Calculated properties

SrTa₂N₂ [R-3m]; DFT (r2SCAN); formation energy: -1.03 eV/atom
C [Immm], (100) surface; r2SCAN+rVV10; surface energy: 0.11 J/m2; vs experimental value: C (graphite, P63/mmc): mean surface energy = 0.11 J/m² (powder)
CaCu₂O₄ [I4₁/a]; DFT (r2SCAN); density: 5.02 g/cm³; energy above competing phases: -76 meV/atom; cohesive energy: 4.54 eV/atom
BPH [P3m1]; hybrid DFT (HSE06); theoretical least direct gap: 4.24 eV
Sc₃MoO₆ [R-3]; r2SCAN+U (on a learned potential's structures, which DFT didn't relax again where its forces were small, with any size correction from that potential's own relaxations) (remark: here with no correction for the supercell's size); migration barrier for O by vacancies in all three directions: 1.27 eV
Mg₃NiTi₄O₁₂ [R-3], (01-12) face; DFT (r2SCAN); surface energy: 1.12 J/m2
AgZn2AlTe4 [I-42m]; DFT (r2SCAN); formation energy: -0.50 eV/atom
epsilon-Ag₃Sn [Pmmn]; DFT (r2SCAN); bulk modulus: 90 GPa
InN; DFT (r2SCAN); density: 6.86 g/cm³; cohesive energy: 3.69 eV/atom; vs experimental value: density = 6810 kg/m³ (wurtzite, 300 K), cohesive energy = 3.86 eV per atom (heats of formation)
CaAl₄SnSi₄O₁₆ [P-3]; r2SCAN+rVV10; net magnetic moment: 0.00 μB/atom
PdGeTeO₆ [C2], no spin; DFT (r2SCAN); formation energy: -1.07 eV/atom
ZnBeS₂ [R3m]; DFT (r2SCAN); binding energy of a hydrogen-like donor: 103.4 meV; orbital radius of a hydrogen-like donor: 8.6 Å; static permittivity that screens a point charge: 8.0
MgZnO2 [P4/mmm], Cu on Mg's site; the study of a defect (r2SCAN, against HSE06's band edges); defect's formation energy in mid-gap, under the growth that favours it: 0.73 eV
ThAl₄C₄ [P4/n]; DFT (r2SCAN); bulk modulus: 159 GPa
Pt₃Rh₄Se₁₃ [P-3], (0001) face; r2SCAN+rVV10; surface energy: 0.40 J/m2
YRu₄Ge₂ [P4₂/mnm]; DFT (r2SCAN) (remark: the magnetic order is undecided); net magnetic moment: 0.05 μB/atom
BeGeAs₂ [Pca2₁], (320) face; DFT (r2SCAN); surface energy: 0.91 J/m2
Ba₂C₃ [C2/m]; hybrid DFT (HSE06); theoretical least direct gap: 1.71 eV; theoretical band gap with spin-orbit coupling: 1.10 eV
Ta₄Sb [P4/nmm]; DFT (r2SCAN); shear modulus: 41 GPa; Young's modulus: 104 GPa
NaCu₄Zn₅Sn₂ [P4/mbm], (001) face; DFT (r2SCAN); surface energy: 0.74 J/m2
LiPN2 [I-42d], (110) surface; r2SCAN+rVV10; surface energy: 2.27 J/m2
alpha-Fe₂O₃ [R-3c]; hybrid DFT (HSE06); theoretical band gap: 3.43 eV; vs experimental value: band gap = 2.2 eV (α, pure)
SrB2O3F2 [P21/c]; DFT (r2SCAN); bulk modulus: 96 GPa
Mn₉Cu₂Al₅ [R-3m]; DFT (r2SCAN); net magnetic moment: 0.55 μB/atom
HgSn₉Se₁₈ [C2/m]; r2SCAN+rVV10; net magnetic moment: 0.00 μB/atom
cubic K₂Sn₂O₃, ion: O, by: vacancy, directions: 1; r2SCAN (on a learned potential's structures, which DFT didn't relax again where its forces were small, with any size correction from that potential's own relaxations); migration barrier for O by vacancies along the easiest path: 0.54 eV
Mn₂₃O₄₂(AsO₄)₂ [R-3]; r2SCAN+U+rVV10; largest atomic moment: 4.05 μB; magnetisation: 0.89 T; lead of parallel spins over the best other order: 2 meV per magnetic atom
AcCoSi3 [I4mm]; DFT (r2SCAN); bulk modulus: 112 GPa
CsPt4Ge3 [Cmcm]; DFT (r2SCAN); net magnetic moment: 0.00 μB/atom
NaY₂OF₅ [P3m1], (10-10) face; DFT (r2SCAN); surface energy: 0.60 J/m2
LiMgPtGa [P-3m1], (0001) face, slab: large; RPBE; adsorption energy of H by RPBE: -0.14 eV; adsorption energy of CH3 by RPBE: 1.12 eV; adsorption energy of H less that of CH3 by RPBE: -1.27 eV
AlTe [P6₃/mmc]; r2SCAN+rVV10; volume: 31.4 Å³/atom